Computed values

LAK predicts that Cs7O (space group P-6m2, hexagonal) (r²SCAN geometry) has a ρ₀λ product along a (constant mean free path approximation) of 73.8 ×10⁻¹⁶ Ω m², a ρ₀λ product along c (constant mean free path approximation) of 72.6 ×10⁻¹⁶ Ω m² and a resistivity scaling figure of merit ρλ (constant-λ approximation, from orientation-averaged σ) of 73.4 ×10⁻¹⁶ Ω m².

HSE06 predicts that L21 Ni2VAl (r²SCAN geometry) (remark: the lattice has imaginary phonons at 295 K in one or more functionals) has a resistivity–mean free path product, constant-λ approximation of 11.6 ×10⁻¹⁶ Ω m².

r2SCAN with spin–orbit coupling gives LuPtGa (space group Pnma, orthorhombic) (DFT-r2SCAN optimised structure, b0 < a0 < c0) a ρ₀λ product along a (constant mean free path approximation) of 11.6 ×10⁻¹⁶ Ω m², a resistivity–mean free path product for transport along b, constant-λ approximation of 14.4 ×10⁻¹⁶ Ω m², a ρ₀λ product along c (constant mean free path approximation) of 29.1 ×10⁻¹⁶ Ω m² and a resistivity scaling figure of merit ρλ (constant-λ approximation, from orientation-averaged σ) of 15.8 ×10⁻¹⁶ Ω m².

HSE06 predicts that L21 LuCu2In (remark: not checked against measurements) has a resistivity–mean free path product, constant-λ approximation of 15.3 ×10⁻¹⁶ Ω m².

r2SCAN with spin–orbit coupling gives LaMgRh (space group Pnma, orthorhombic) (DFT-r2SCAN optimised structure, b0 < a0 < c0) a ρ₀λ product along a (constant mean free path approximation) of 30.8 ×10⁻¹⁶ Ω m², a resistivity–mean free path product for transport along b, constant-λ approximation of 19.3 ×10⁻¹⁶ Ω m², a ρ₀λ product along c (constant mean free path approximation) of 46.4 ×10⁻¹⁶ Ω m² and a resistivity scaling figure of merit ρλ (constant-λ approximation, from orientation-averaged σ) of 28.3 ×10⁻¹⁶ Ω m².

r²SCAN gives Sc3RhC4 (space group Immm, orthorhombic) (crystal structure from r²SCAN, cell edges a, b, c in order of increasing length) (remark: the lattice has imaginary phonons at 295 K in one or more functionals) a ρ₀λ product along a (constant mean free path approximation) of 14.0 ×10⁻¹⁶ Ω m², a resistivity–mean free path product for transport along b, constant-λ approximation of 11.6 ×10⁻¹⁶ Ω m², a ρ₀λ product along c (constant mean free path approximation) of 93.2 ×10⁻¹⁶ Ω m² and a resistivity scaling figure of merit ρλ (constant-λ approximation, from orientation-averaged σ) of 17.9 ×10⁻¹⁶ Ω m².

TASK predicts that beta1-PdZn (remark: not checked against measurements) has a ρ₀λ product along a (constant mean free path approximation) of 14.3 ×10⁻¹⁶ Ω m², a ρ₀λ product along c (constant mean free path approximation) of 7.32 ×10⁻¹⁶ Ω m² and a directionally averaged resistivity–mean free path product, constant-λ approximation of 10.9 ×10⁻¹⁶ Ω m².

LAK predicts that V2GaC MAX phase (remark: not checked against measurements) has a ρ₀λ product along a (constant mean free path approximation) of 9.75 ×10⁻¹⁶ Ω m², a ρ₀λ product along c (constant mean free path approximation) of 21.1 ×10⁻¹⁶ Ω m² and a directionally averaged resistivity–mean free path product, constant-λ approximation of 11.9 ×10⁻¹⁶ Ω m².